CH3CCHCCH–ScSi(010) adsorption system (scandium/silicon surface termination, Miller indices in the c < a < b setting) by optB88-vdW//rev-vdW-DF2 (remark: the same calculation in rev-vdW-DF2 missed its lab check) => E_f (vs. CH4(g), H2(g)) 5.11 eV
gas-phase reaction SiH2Br2 + H2O → SiH2Br(OH) + HBr by ωB97M-V//PBE0-D3(BJ) (remark: not checked against measurements; the barrier from the reactants' complex may be much higher) => H_TS − ΣH(separated reactants) at 298 K, one step 44.9 kJ mol⁻¹, one-step free-energy barrier at T = 298 K and p = 1 bar, measured from the isolated reactants 89 kJ mol⁻¹, one-step free-energy barrier at T = 500 K and p = 1 bar, measured from the isolated reactants 119 kJ mol⁻¹, one-step free-energy barrier at T = 700 K and p = 1 bar, measured from the isolated reactants 150 kJ mol⁻¹
vapor-phase conversion of MoO2F2 and SiH2Cl2 into MoH(O)2F and SiHCl2F by exchange of ligands by ωB97X-D3(BJ) => r_Mo–H (new bond in product 1) 1.70 Å, Mayer bond order of the new Mo-H bond in the first product 0.93, Hirshfeld atomic charge of molybdenum in product 1 0.97 e, r(Si–F) for the bond formed in the second product 1.59 Å, MBO of the newly formed Si–F bond in product 2 1.15, Hirshfeld charge of the silicon atom in the second product 0.43 e
monoclinic HfO2 in P21/c, Mg on Hf's site next to interstitial H, charge 0, spin 1/2, about C1 symmetry, nucleus: Hf with 7 O at 2.06 to 2.17 Å, 2.06 Å from the atom with the most spin by DD-PBE0 on HSE06 geometries (remark: this charge is never the stable one) => ∫(ρ↑ − ρ↓) dV over the atom's Voronoi cell -0.017 electrons
F_O in amorphous In-Ga-Zn-O (In:Ga:Zn = 1:4:1), at an O position whose bonds measured 1.87 and 2.10 Å to Ga and 2.18 Å to In before the defect was introduced by hybrid DFT (HSE06) (remark: a learned potential made the glass; not checked against measurements; one site in one model) => (+1/-1) defect level below the bottom of the conduction band -0.92 eV
pair of neutral Cu and Xe atoms in vacuum, lowest electronic state found, head-on collision, vs. center-of-mass energy by scalar-relativistic LDA (remark: not checked against measurements) => r_min at 1 eV 2.017 Å, r_min at 3 eV 1.848 Å, r_min at 10 eV 1.614 Å, r_min at 30 eV 1.372 Å, r_min at 100 eV 1.101 Å, r_min at 300 eV 0.875 Å
gas-phase dissociative ionization e⁻ + Hf(SiMe3)Cl3 → Hf(SiMe3)Cl2⁺ (rearranged) + Cl + 2 e⁻ by B2GP-PLYP-D3(BJ)//ωB97X-D3(BJ) (remark: not checked against measurements) => thermodynamic threshold energy at 0 K 11.62 eV
Hf0.5Zr0.5O2 (polar orthorhombic Pca2₁) doped with Gd on 6.25% of the cation sublattice and charge-balanced by vacancies on 1.56% of O sites, (001) layer under equibiaxial strain of -3%, one Hf15Zr15Gd2O63 special quasi-random cell, domain-wall-free switching through Pbcm with oxygen displaced across the cation layers by r²SCAN+rVV10 (remark: 4f levels left out) => average volume per cation in the transition-state structure 32.53 Å^3, calculated E_g (at the transition state) 3.73 eV
gaseous ZnEt(NEtMe), name: ethyl(ethylmethylamido)zinc by binary-encounter-Bethe (BEB) theory on Hartree-Fock orbitals with an ωB97M-V threshold (remark: not checked against measurements) => total ionization cross section at an incident electron energy of 50 eV 17.7 Å², total ionization cross section at an incident electron energy of 70 eV 18.9 Å², total ionization cross section at an incident electron energy of 100 eV 18.6 Å², total ionization cross section at an incident electron energy of 200 eV 15.1 Å², total ionization cross section at an incident electron energy of 500 eV 9.17 Å², total ionization cross section at an incident electron energy of 1000 eV 5.68 Å²
Cu2ScAl in Fm-3m by RPBE + Boltzmann transport with electron-phonon scattering (remark: the same calculation in r2SCAN missed its lab check) => ρ_ph(295 K) 14.9 uOhm cm, λ_mfp at 295 K, from ρλ/ρ_e-ph 8.41 nm
Si (Fd-3m) with Ga on 1.56% of the Si sites (7.7×10²⁰ cm⁻³), periodic array of neutral dopants, at the undoped r2SCAN lattice, no spin-orbit coupling by LAK on r²SCAN geometries (remark: not checked against measurements) => E_V − E_F (undoped host with the same number of holes in jellium) 0.254 eV
hydroxylated α-cristobalite SiO2(101) (single silanols, 4.9 OH/nm²), band of the umbrella of CH3 bonded to Si (2 modes per cell) at the reacting site after the step O-H* + SiMe3Cl → O-SiMe2Cl* + CH4, 1.6 nm² supercell by rev-vdW-DF2 (remark: not checked against measurements; the product may have lower forms) => surface-normal component of the infrared intensity per cell 9.2 km/mol
amorphous InGaZnO4 with a low mass density of 5.53 g cm⁻³, 24 Ga atoms, non-defective cell, melt-quench realization 1 by LAK on r²SCAN geometries (remark: such values missed their lab check; a learned potential made the glass) => average absolute nuclear quadrupole coupling constant C_Q of ⁷¹Ga across all sites 15.5 MHz, site-averaged magnitude of the ⁷¹Ga NMR quadrupolar coupling C_Q (20 sites with 4 O in the first coordination shell) 15.2 MHz, site-averaged magnitude of the ⁷¹Ga NMR quadrupolar coupling C_Q (4 sites with 5 O in the first coordination shell) 17.1 MHz
amorphous 2:1:1 indium-gallium-zinc oxide, Ga atom (bonded to 4 O; 3.69 Å from the defect) at interstitial H (charge -1; as H on metal; nearest metals Ga at 1.7 Å, Ga at 1.7 Å, Ga at 2.8 Å, Ga at 3.1 Å and Zn at 3.3 Å) by LAK on r²SCAN geometries (remark: such values missed their lab check; a learned potential made the glass; usually not the lowest form at this charge) => ⁷¹Ga quadrupole coupling constant (C_Q) -16.9 MHz
substitutional Ru on the Ta site in amorphous Ni50Ta50, arithmetic mean over sites by DFT (r2SCAN) (remark: a learned potential made the glass) => net Bader charge of Ru -0.98 e, Bader region volume of the Ru atom 17.8 Å^3, μ(Ru) 0.0 μ_B, nearest-neighbor distance of Ru 2.50 Å
beta-Si3N4 in P63/m, C on N's site next to interstitial O, charge 0, Cs symmetry by HSE06 at r²SCAN's lattice => bond length r(O–C) in the defect centre 1.364 Å
gas-phase dissociative ionization e⁻ + MoMe(CO)3 → MoMe(CO)2 + CO⁺ + 2 e⁻ by ωB97M-V//ωB97X-D3(BJ) (remark: not checked against measurements) => thermodynamic threshold energy at 0 K 15.76 eV
gaseous SnFBr2, name: dibromofluorotin by ωB97M-V//ωB97X-D3(BJ) => Br 4p character of the vertically ionized orbital 39 %, Sn 5s character of the vertically ionized orbital 28 %, Sn 5p character of the vertically ionized orbital 23 %, F 2p character of the vertically ionized orbital 7 %, r.m.s. radius of the orbital that loses an electron on vertical ionisation 2.1 Å
Mo(NH2)Cl4* → MoCl4* + NH2* on the Mo/N-terminated β-Mo2N(001) surface by rev-vdW-DF2 (remark: this method puts whole depositions too far uphill) => reaction energy at infinite separation of the adsorbed species -0.19 eV
reaction Rh(Cp)* + H* → Rh* + CpH* on Rh(211) by harmonic transition-state theory on RPBE//rev-vdW-DF2 (remark: only an estimate, as no saddle converged) => 200 °C forward rate constant per site at unit coverages, log10(k/s⁻¹) 3.9, 300 °C forward rate constant per site at unit coverages, log10(k/s⁻¹) 5.4, 400 °C forward rate constant per site at unit coverages, log10(k/s⁻¹) 6.5, 300 °C reverse rate constant per site at unit coverages, log10(k/s⁻¹) 9.2
Pd2Si in P-62m, (10-10) surface, outer planes as cut: Pd/Si/Pd/Pd2Si at depths of 0.0/0.3/0.7/2.2 Å by optB88-vdW//rev-vdW-DF2 (remark: not checked against measurements) => surface energy per unit area 1.55 J/m²
gas-phase reaction CH3C(O)OH + Si(O)(OSiH3)2 → Si(OH)(OSiH3)2(OC(O)(CH3)), second reactant: a molecular model of a silanone, which is an Si=O; surface modeled: silica by r²SCAN-D4//ωB97X-D3(BJ) (remark: not checked against measurements) => reaction enthalpy ΔH_r (298 K) -298.6 kJ mol⁻¹
aqueous-phase Si-C bond scission by acidic hydrolysis (H3O⁺) in the Si(OH)3-CH2SiH3 cluster model of SiC or SiCO, 1 further explicit water, etchant at 1 mol/L, dissociative path by r²SCAN-D4/SMD//B3LYP-D4 (remark: this method missed its lab check; with so few waters the separated reactants lie too high, so the etchant seems too reactive) => effective activation Gibbs energy at 25 °C (maximum rise above the lowest preceding minimum, reactants included) 139.7 kJ mol⁻¹, log10 of the Eyring rate constant per bond (s⁻¹) at 25 °C and 1 M etchant -11.7
the reaction Ir(acac)(CO)2* + O* → Ir(CH3C(O)CC(CH3)O)(CO)2* + OH* on Ir(111), acac: acetylacetonate by optB88-vdW//rev-vdW-DF2 (remark: this method puts whole depositions too far uphill) => reaction energy at infinite separation of the adsorbed species 0.22 eV